Q: What does DFT-r2SCAN give for cubic ruthenium aluminum silicide Ru2AlSi (space group Fm-3m)?
A: The density of states within about 0.2 eV of the Fermi level is 0.390 states/eV per atom and the mean Fermi velocity is 6.679 10⁵ m/s.

Task: estimate the r2SCAN-L result for ZrPt2Se6 (space group P-3m1).
Answer: calculated band gap 0.00 eV